First-principles data

| compound | symmetry | method | bulk modulus B_0 [GPa] |
|---|---|---|---|
| CdHgZnTe3 | Imm2, #44 | PET-OMAD-S (machine-learned potential) | 43 |
| PtAgRh3 | R3m | PET-OMAD-S (machine-learned potential) | 229 |